* beta-N$_4$Si$_3$, $\mathrm{Sb_{Si}}$ defect, N↑ − N↓ equivalent to 1 μB at q = -2 and 0 μB at q = -3: DD-r²SCAN (remark: it has rearranged away from the named sites) ΔQ in the one-dimensional configuration coordinate diagram (-2/-3) 4.45 amu^½ Å, largest atom displacement on changing charge state, -2/-3 0.74 Å
* Si-I, $\mathrm{B_{Si}}$-$\mathrm{In_{Si}}$, N↑ − N↓ equivalent to 1 μB at q = -1 and 0 μB at q = -2: HISS (remark: the pair isn't bound at some charges) ΔQ in the one-dimensional configuration coordinate diagram (-1/-2) 1.66 amu^½ Å, largest atom displacement on changing charge state, -1/-2 0.12 Å
* monoclinic HfO$_2$ [P2$_1$/c], $\mathrm{N_{i}}$ defect, N↑ − N↓ equivalent to 0 μB at q = -1 and 1 μB at q = -2: HISS (remark: one charge is never the lowest (negative U)) ΔQ in the one-dimensional configuration coordinate diagram (-1/-2) 6.32 amu^½ Å, largest atom displacement on changing charge state, -1/-2 0.77 Å
* low quartz (O$_2$Si), $\mathrm{Y_{Si}}$ defect, N↑ − N↓ equivalent to 1 μB at q = 0 and 0 μB at q = -1: HISS (remark: it has rearranged away from the named sites) ΔQ in the one-dimensional configuration coordinate diagram (0/-1) 11.62 amu^½ Å, largest atom displacement on changing charge state, 0/-1 1.01 Å